Computed values

ordered Mg0.25Cd0.75Te0.25S0.75 [Cm, #8] by PET-MAD-S 1.6 (machine-learned potential) → G_VRH 16.03 GPa, Hill-averaged Young's modulus 43.68 GPa, highest Γ-point phonon frequency of the simulation cell 335.9 1/cm, enthalpy of mixing ΔH_mix from the I-42m end members MgCd3Te4 and MgCd3S4 25.39 meV/atom, Poisson's ratio (Hill) 0.363, polycrystalline longitudinal sound velocity 4.057 km s⁻¹
SrSnV2O8 [P-3m1, #164], biaxial ε_∥ = -4.5%, (11-20) plane by r²SCAN+D3(BJ)-ATM → ⟨ε_∞⟩ 3.528, static refractive index n(0) averaged over directions 1.878
Mg2Sn4BiAs3 [Cm, #8] by DFT-LDA (remark: doubtful: it includes the strain energy of another functional's geometry) → formation energy -0.11 eV per atom
CsYHgBr6 [P312, #149], at p = 1 GPa by DFT-LDA → calculated lowest direct band-gap energy E_dir 1.870 eV
ordered Ta0.25Nb0.75VAl [Pmm2, #25], biaxial ε_∥ = -0.5%, (001) plane by WC → density of states N(E) averaged over approximately E_F ± 0.4 eV 0.878 states/eV per atom
ordered Mg0.5Hg0.5Se [P-4m2, #115] by DFT (PBEsol) → V/N 27.5 A^3/atom
BeMgSn2Sb4 [I-42m, #121] by DFT (PBEsol) → elastic constant C44 28.15 GPa, Poisson's ratio (Hill) 0.299, polycrystalline longitudinal sound velocity 3.803 km s⁻¹, speed of sound (shear waves, polycrystal) 2.037 km s⁻¹, Θ_D (elastic) 216.1 K
Y3NiCu2Al3 [P-62m, #189] by HSEsol → calculated E_g 0.00 eV